Computed values

At the r²SCAN+rVV10 with HSE06 band edges level, Zn$_{2}$SnO$_{4}$(100) [spinel (110)]/cubic HfO$_{2}$(110), coincidence cell 2 shows a ΔE$_{v}$ (film relative to the substrate) of 0.425 eV and a ΔE$_{c}$ (film relative to the substrate) of -2.19 eV. At the r²SCAN+rVV10 level, the RuAl(110)/corundum-structured Al$_{2}$O$_{3}$(01−12) interface shows an interlayer distance at the interface of 2.04 Å.